* F2 H5 N2 Sc1 (P21/c): HSE06 theoretical smallest direct band-gap energy Eg,dir 6.88 eV, theoretical Eg^SOC 6.84 eV
* Al1 Mg1 (P4/mmm): r2SCAN bulk modulus 60 GPa
* Ir4 Mg1 Sn1 Zn2 (P4/mmm): r2SCAN iridium 5d occupation number per atom 8.4, DOS-weighted average of E − EF over occupied Ir 5d states -2.49 eV, zinc 3d occupation number per atom 10, DOS-weighted average of E − EF over occupied Zn 3d states -6.97 eV, tin 5s occupation number per atom 1.3, DOS-weighted average of E − EF over occupied Sn 5s states -8.95 eV
* Ag7 F2 S2 (C2/m): r2SCAN ρ × λ (worst axis) 263 ×10⁻¹⁶ Ω m²
* B2 La1 Ni2 (C2/c): r2SCAN ε′(633 nm) 3.2, ε2 at 633 nm 18
* La2Pt3Al4Sn (P-4m2): r2SCAN imaginary part of the dielectric constant due to interband transitions at 3 eV 10, imaginary part of the dielectric constant due to interband transitions at 5 eV 9.2
* orthorhombic bixbyite Mn2O3: r²SCAN+U energy above the convex hull 0.0 meV per atom, ρ 4.94 g/cc [experiment: density 4.89 g/cm³ (α, 298 K)]
* RbPbMoF6 (Imma): r²SCAN+U theoretical band-gap energy 3.1 eV
* Ag3 Hf1 Sc3 Se8 (R-3m): r2SCAN mh (∥ ab) 0.30 m₀, effective hole mass along the crystallographic c axis 0.90 m₀
* Al1 Au6 Cu5 (P2/m): r2SCAN density of states at the Fermi level 0.28 per eV per atom
* Ca1 Ni4 Y1 (F-43m): r2SCAN shortest Ni–Ni distance 2.51 Å, shortest Ca–Ni bond length 2.95 Å, shortest Y–Ni bond length 2.95 Å
* Ni1 Rh3 Sb4 Sr2 (P-4m2): r2SCAN ε′(633 nm) -3.1, ε2 at 633 nm 9.2